{"formula": "tungstenite (WS2)", "sg": "P63/mmc", "case": "point defect Sr_W, in the growth that favours it most, with chemical potentials relative to the elements of -4.94 eV for Sr and -2.74 eV for W", "xc": "r2SCAN+rVV10 with HSE06 band edges", "remark": "not checked against measurements", "E_f(q = -3, E_F = E_VBM) [eV]": 9.02}